formula, system, method, remark, hop length d over the migration barrier [Å], max. net displacement of a matrix atom in the diffusion jump [Å], "barrier height of that single hop above the higher of its two minima, at coarser numerical settings [eV]", E_TS − E(deeper site) for that single hop at coarser settings [eV]
amorphous TiSi2O6, "one Ne atom, at one cell's bottleneck, in a ring of 1 Ti, 7 Si and 8 O atoms, centred 1.75 Å from the nearest atom of the undisturbed glass, closest contact Ne to O 2.46 Å", r2SCAN+rVV10, a learned potential made the glass, 6.2, 0.1, 0.44, 0.46